First-principles data

hydroxylated monoclinic HfO2 (001) facet with 7.6 μ-OH groups per nm², C atom (in C2H5Zn; bonded to 3 H and C) of the adsorbed product of the step O-H* + ZnEt2 → O-ZnEt* + C2H6, coverage 0.95 per nm² / r2SCAN ΔSCF on r2SCAN+rVV10 geometries (remark: its lab check passed, but had no case like this; the product may have lower forms) / BE(C 1s) relative to E_vac of the surface prior to adsorption (single-line experimental calibration): 289.36 eV
clean (110) surface of tungsten, C atom (bonded to H and 2 C, and to W of the surface) of intact adsorbed HfCp(NMe2)3, coverage 0.88 per nm² / RPBE ΔSCF on r2SCAN+rVV10 geometries (remark: its lab check passed, but had no case like this; partly dissociated, with a bond stretched by over 18%) / C 1s binding energy (referenced to the Fermi level, calibrated to one measured line): 284.15 eV
fluorinated (111) surface of cubic bixbyite In2O3 with 3.4 bridging F atoms per nm², C atom (in C5HF6O2; bonded to H and 2 C) of reacted hexafluoroacetylacetone (enol) (split into C5HF6O2 (on In) and H (on O)), coverage 0.56 per nm² / HSE06 ΔSCF on r2SCAN+rVV10 geometries (remark: its lab check passed, but had no case like this; other products may be lower) / BE(C 1s) relative to E_vac of the surface prior to adsorption (single-line experimental calibration): 290.47 eV
(101) surface of α-cristobalite SiO2 with a single-silanol density of 4.9 nm⁻², C atom (in a molecule with no bond to the surface; bonded to 2 H, O and C; one of 3 alike) of intact adsorbed B(OEt)3, coverage 0.61 per nm² / PBEsol ΔSCF on r2SCAN+rVV10 geometries (remark: its lab check passed, but had no case like this) / BE(C 1s) relative to E_vac of the surface prior to adsorption (single-line experimental calibration): 292.40 eV
Ru(0001) with 1 ML of H in fcc sites, C atom (in a molecule with no bond to the surface; bonded to 2 H and 2 C; one of 4 alike) of intact adsorbed HexSH, coverage 0.99 per nm² / RPBE ΔSCF on r2SCAN+rVV10 geometries (remark: its lab check passed, but had no case like this; the hole is probably overscreened in this small cell) / C 1s binding energy (referenced to the Fermi level, calibrated to one measured line): 284.31 eV
clean (111) surface of copper, C atom (in C6H14N; bonded to 3 H and C; one of 4 alike) of the adsorbed product of the step SiH3(NiPr2) → SiH3* + NiPr2*, coverage 1.14 per nm² / RPBE ΔSCF on r2SCAN+rVV10 geometries (remark: its lab check passed, but had no case like this; the product may have lower forms) / C 1s binding energy (referenced to the Fermi level, calibrated to one measured line): 284.31 eV
clean β-Si3N4(0001) surface, C atom (in C6H14NSi; bonded to H, N and 2 C; one of 2 alike) of reacted SiH3(NiPr2) (split into C6H14NSi (on N and Si), H (on Si) and 2 × H (on N)), coverage 0.67 per nm² / HSE06 ΔSCF on r2SCAN+rVV10 geometries (remark: its lab check passed, but had no case like this; the surface is metastable, as it has a lower form; other products may be lower) / BE(C 1s) relative to E_vac of the surface prior to adsorption (single-line experimental calibration): 291.11 eV
bare α-Al2O3(0001), C atom (bonded to H and C, and to Al of the surface) of intact adsorbed C2H2, coverage 0.73 per nm² / HSE06 ΔSCF on r2SCAN+rVV10 geometries / BE(C 1s) relative to E_vac of the surface prior to adsorption (single-line experimental calibration): 288.00 eV
bare Ta(110), C atom (bonded to 3 H and N; one of 4 alike) of intact adsorbed SiMe2(NMe2)2, coverage 0.81 per nm² / PBEsol ΔSCF on r2SCAN+rVV10 geometries (remark: its lab check passed, but had no case like this; at best metastable, as a reacted form is lower) / C 1s binding energy (referenced to the Fermi level, calibrated to one measured line): 285.96 eV
am-InGaZnO4 with a surface OH concentration of 6.9 per nm², C atom (in C6H16HfN2; bonded to 3 H and C; 0.6 Å below the adsorbate-free surface's top heavy atom) of the adsorbed product of the step O-H* + O-Hf(NEtMe)3* → (O)2Hf(NEtMe)2* + HNEtMe (earlier: Hf(NEtMe)4 binds at O-H and loses NEtMe as HNEtMe), coverage 0.86 per nm² / r2SCAN ΔSCF on r2SCAN+rVV10 geometries (remark: its lab check passed, but had no case like this; one small patch, and a learned potential made the glass; the surface is metastable, as it has a lower form; the product may have lower forms) / BE(C 1s) relative to E_vac of the surface prior to adsorption (single-line experimental calibration): 289.58 eV
pristine TiN(100), C atom (in CH3; bonded to 3 H, and to Ti of the surface) of the adsorbed product of the step AlMe3 → AlMe2* + Me*, coverage 0.86 per nm² / RPBE ΔSCF on r2SCAN+rVV10 geometries (remark: its lab check passed, but had no case like this; the program warned about the relaxation's electronic state; the product may have lower forms) / C 1s binding energy (referenced to the Fermi level, calibrated to one measured line): 283.06 eV
Si(100)-(2×1), with one Cl on each dimer atom, C atom (in CH3; bonded to 3 H, and to Si of the surface) of reacted AlMeCl2 (split into AlCl3 (with Cl from the slab, with no bond to the surface) and CH3 (on Si)), coverage 0.85 per nm² / r2SCAN ΔSCF on r2SCAN+rVV10 geometries (remark: its lab check passed, but had no case like this; other products may be lower) / BE(C 1s) relative to E_vac of the surface prior to adsorption (single-line experimental calibration): 289.64 eV
pristine GaN(10-10), C atom (in C4H10AlO; bonded to 3 H and Al) of reacted AlMe2(OiPr) (split into C4H10AlO (on Ga and N) and CH3 (on Ga)), coverage 1.01 per nm² / HSE06 ΔSCF on r2SCAN+rVV10 geometries (remark: its lab check passed, but had no case like this; other products may be lower) / BE(C 1s) relative to E_vac of the surface prior to adsorption (single-line experimental calibration): 288.77 eV
bare Ge(100) in the p(2×2) buckled-dimer reconstruction, C atom (bonded to 3 H and Al; one of 2 alike) of intact adsorbed AlMe2(OiPr), coverage 0.78 per nm² / r2SCAN ΔSCF on r2SCAN+rVV10 geometries (remark: its lab check passed, but had no case like this) / BE(C 1s) relative to E_vac of the surface prior to adsorption (single-line experimental calibration): 287.98 eV
bare bixbyite Y2O3(111), C atom (in C5H7O2; bonded to 3 H and C; one of 2 alike) of reacted acetylacetone (enol) (split into C5H7O2 (on Y) and H (on O)), coverage 0.52 per nm² / PBEsol ΔSCF on r2SCAN+rVV10 geometries (remark: its lab check passed, but had no case like this; other products may be lower) / BE(C 1s) relative to E_vac of the surface prior to adsorption (single-line experimental calibration): 290.32 eV
clean (110) surface of molybdenum, C atom (in C8H21N2Si; bonded to 3 H and C; one of 6 alike) of reacted SiH2(NHtBu)2 (split into C8H21N2Si (on Mo) and H (on Mo)), coverage 0.65 per nm² / r2SCAN ΔSCF on r2SCAN+rVV10 geometries (remark: its lab check passed, but had no case like this; other products may be lower) / C 1s binding energy (referenced to the Fermi level, calibrated to one measured line): 284.65 eV